revTPSS predicts that the lead calcium molybdenum oxide Pb2CaMoO6 (C2/m) has a hole effective mass (harmonic mean over directions) of 0.735 m0.

r²SCAN predicts that Ca4AsPF2 (Pmm2) has a hole effective mass (harmonic mean over directions) of 0.382 m0, an ω_max(Γ) of the simulation cell of 336.8 1/cm and an energy of mixing ΔE_mix (reference states: Ca2PF and Ca2AsF, both in space group Pmmn) of 1.689 meV atom⁻¹.

mTASK gives Ge3S5Te (P31m) (remark: doubtful) a hole effective mass (harmonic mean over directions) of 0.588 m0.

PBEsol gives KAgO2 (C2/m) a hole effective mass (harmonic mean over directions) of 1.681 m0, a G_VRH of 17.68 GPa, an aggregate Young's modulus Y (VRH) of 47.30 GPa, a Poisson's ratio (Hill) of 0.337 and a longitudinal wave velocity of the polycrystalline aggregate of 3.966 km/s.

rVV10 predicts that YInSe2 (R3m) has a hole effective mass (harmonic mean over directions) of 0.236 m0.

r²SCAN predicts that the indium gallium selenide In3GaSe4 (Cmcm) has a hole effective mass (harmonic mean over directions) of 0.447 m0.

PBEsol gives PbCd2SeTe2 (Cm) a hole effective mass (harmonic mean over directions) of 0.615 m0.

N12 gives the potassium indium oxide KInO2 (P6_3/mmc) (remark: doubtful) a hole effective mass (harmonic mean over directions) of 1.856 m0.

vdW-DF2 gives Mg2Zn3S4Se (I-4m2) (remark: doubtful) a hole effective mass (harmonic mean over directions) of 0.450 m0.

r2SCAN+D3(BJ)-ATM predicts that the rubidium cadmium lanthanum fluoride RbCdLaF6 (P312) (remark: doubtful) has a hole effective mass (harmonic mean over directions) of 6.550 m0.

r²SCAN predicts that Cd2PCl2 (C2/m) (remark: doubtful) has a hole effective mass (harmonic mean over directions) of 0.981 m0.

vdW-DF2 predicts that Ca2Zn3S4Se (I-4m2) has a hole effective mass (harmonic mean over directions) of 1.659 m0.

r²SCAN predicts that the magnesium zinc selenide Mg3ZnSe4 (P-43m) has a hole effective mass (harmonic mean over directions) of 0.490 m0.

PBEsol predicts that BaCdOTe (P6_3mc) (remark: doubtful: two programs disagree under PBEsol) has a hole effective mass (harmonic mean over directions) of 0.335 m0.

r2SCAN+rVV10 predicts that InSnS3 (P-31m) has a hole effective mass (harmonic mean over directions) of 1.521 m0.

r²SCAN gives AgAl2O3Br (Cm) (remark: doubtful) a hole effective mass (harmonic mean over directions) of 0.639 m0.

r²SCAN gives CdZn2SSe2 (I-4m2) a hole effective mass (harmonic mean over directions) of 0.308 m0.

PBEsol+D3(BJ) predicts that the cesium silver sulfide CsAgS (P6_3/mmc) has a hole effective mass (harmonic mean over directions) of 0.239 m0.

PBEsol gives CaZnOTe (P6_3mc) a hole effective mass (harmonic mean over directions) of 0.295 m0, a G_VRH of 26.53 GPa, an aggregate Young's modulus Y (VRH) of 68.54 GPa, a single-crystal elastic constant C11 of 107.9 GPa and a single-crystal elastic constant C12 of 47.54 GPa.

r2SCAN+D3(BJ) gives the barium bismuth oxide Ba3Bi2O8 (R-3m) a hole effective mass (harmonic mean over directions) of 0.834 m0.

PBEsol predicts that Hg2MnZnS2Se2 (P1) has a hole effective mass (harmonic mean over directions) of 0.249 m0, a G_VRH of 17.10 GPa, an aggregate Young's modulus Y (VRH) of 46.65 GPa, a highest spin magnetic moment among all atomic sites of 4.049 Bohr magnetons, a Poisson's ratio (Hill) of 0.364 and a longitudinal wave velocity of the polycrystalline aggregate of 3.513 km/s.

LDA predicts that Ag2ZnSiSe2S2 (Pc) (remark: doubtful) has a hole effective mass (harmonic mean over directions) of 0.923 m0.

HSE06 predicts that Sn4PbTe5 (I4) has a hole effective mass (harmonic mean over directions) of 0.051 m0.

AM05 predicts that In2Al3As3Sb2 (Imm2) has a hole effective mass (harmonic mean over directions) of 0.105 m0.